Computed values

SrAu2In (space group P63/mmc), neutral hydrogen at an interstitial site, simulation box of 32 atoms / BEEF-vdW / mean density of states in a window of roughly ±0.4 eV centred on E_F: 0.449 states/eV per atom
HfSeTe (space group C2/m), atomically thin sheet, 2 monolayers / r2SCAN / EA: 4.9 eV
Cr4SnS8 (space group F-43m) / HSE06 / magnetization M: 0.9 μB/atom
Mg2GaGe (010) (space group P21/m), film thickness 6.0 Å / LDA / mean density of states in a window of roughly ±0.2 eV centred on E_F: 0.322 states/eV per atom
LiUFe4P4 (space group Cmmm) / r2SCAN (remark: doubtful: the cells may be in different spin or electronic states, so their differences needn't come from the stated change) / mean density of states in a window of roughly ±0.4 eV centred on E_F: 0.670 states/eV per atom / formation energy referenced to the I4/mmm phases of UFe2P2 and LiFe2P2: 35.01 meV atom⁻¹
Tl2HgBr4 (space group C2/m) / r2SCAN / mean atomic volume: 35 Å³/atom
Au4Ag3Sn2 (110) (space group C2/m), film thickness 7.7 Å / LDA / work function: 4.8 eV
Hf6C3N2O (space group C2/m), (100) surface, 13.7 Å film / WC / mean density of states in a window of roughly ±0.2 eV centred on E_F: 0.232 states/eV per atom
ordered HfSe1.75Te0.25 (space group P3m1), arsenic substituting for selenium (site 6 of 7), 1 out of 21 / rev-vdW-DF2 (remark: doubtful: it includes the strain energy of another functional's geometry) / substitution energy E_sub: 2.0 eV
RuCo3Si8 (space group Fmmm), neutral ruthenium-on-silicon antisite defect, pure-element reservoirs, 24-atom supercell / BEEF-vdW (remark: doubtful: it includes the strain energy of another functional's geometry) / energy of formation: 0.7 eV
FePd2O6 (space group P-31m), sheet, 2 layers / r2SCAN / work function: 7.2 eV
orthorhombic perovskite LaYO3 (100), film thickness 6.0 Å / HSE06 / EA: 1.8 eV
La2Rh, slab cut parallel to the (11-20) plane, roughly 8 Å in thickness, outermost La sites occupied by Ce / PBEsol / mean density of states in a window of roughly ±0.2 eV centred on E_F: 3.147 states/eV per atom / spin polarisation near the Fermi level: 60.44 % / largest local magnetic moment (spin contribution): 0.861 Bohr magnetons
ZrNi2 (space group I4/mmm) / PBEsol / mean density of states in a window of roughly ±0.4 eV centred on E_F: 0.847 states/eV per atom
VRh2, slab cut parallel to the (100) plane, thickness t ≈ 10 Å / OFR2 / computed bandgap energy: 0.0 eV
Hg2ZnS3 (space group Cmc21) / HSEsol / computed bandgap energy: 1.1 eV
Fe2Al3Si (space group Fd-3m), thallium substituting for aluminum, 1 out of 12 / PBEsol / mean density of states in a window of roughly ±0.4 eV centred on E_F: 0.606 states/eV per atom
SrGaAlSe4 (101) (space group P4/nbm), film thickness 12.0 Å / r2SCAN / E_surf: 0.6 J/m^2
ZrSnSSe3 (space group Pmn21) / rev-vdW-DF2 / ΔH_f: -0.9 eV atom⁻¹
C2N2H5Cl (space group Cmc21), atomically thin sheet, 2 monolayers / HSE06+D3 / electron effective mass m*: 2.96 m_e
Ca5Bi3O12 (space group P-62m), neutral calcium-on-bismuth antisite defect, simulation box of 40 atoms / r2SCAN / mean density of states in a window of roughly ±0.4 eV centred on E_F: 0.258 states/eV per atom
Ca2LaNi (110) (space group P4mm), film thickness 5.0 Å / r2SCAN / computed bandgap energy: 0.0 eV
Pt8Ga (110) (space group I4/mmm), film thickness 11.7 Å / r2SCAN / E_surf: 2.0 J/m^2
Hf2V3Pt (space group R-3m), palladium substituting for platinum, 1 out of 4 / TM (remark: doubtful: it includes the strain energy of another functional's geometry) / substitution energy E_sub: 1.3 eV